{"compound": "a-SiO2 (4.1 F/nm²)", "system": "etch step (*O)SiF3 + CF4(g) → *OCF3 + SiF4(g) (CF4 breaking the last Si-O back bond; once the site has reacted with 1 HF), surface Si with pre-reaction bonds to F of 1.56, 1.57 and 1.57 Å and to O of 1.61 Å, of which the 1.61 Å one breaks, lateral cell area 1.45 nm²", "method": "HSE06-D3(BJ)//r2SCAN+rVV10", "remark": "one edge is a state of the slab's back; one patch of a glass that a learned potential made; one site of one small amorphous model; the surface is metastable, as it has a lower form", "computed HOMO–LUMO gap of the thin slab before the step, including surface states [eV]": 7.63, "slab HOMO energy vs. vacuum before the reaction step [eV]": -9.85, "slab LUMO energy vs. vacuum before the reaction step [eV]": -2.22, "computed band gap of the thin slab at the transition state, including surface states [eV]": 4.14, "computed gap between the highest occupied and lowest unoccupied levels of the thin slab, surface states included, after the step and loss of any gaseous product [eV]": 7.64, "vacuum-referenced energy of the slab's highest occupied state after reaction and desorption of any volatile product [eV]": -9.84}
{"compound": "hydrogen-terminated silicon (110) with one Si-H bond per top-layer atom", "system": "etch step (*Si)SiH3 + H(g) → *Si• + SiH4(g) (H• breaking the last Si-Si back bond; once the site has reacted with 2 H2), 1.25 nm² slab model", "method": "HSE06-D3(BJ)//r2SCAN+rVV10", "remark": "its k-points omit Γ, so the gap may be too wide", "computed HOMO–LUMO gap of the thin slab before the step, including surface states [eV]": 2.54, "slab HOMO energy vs. vacuum before the reaction step [eV]": -5.56, "slab LUMO energy vs. vacuum before the reaction step [eV]": -3.02}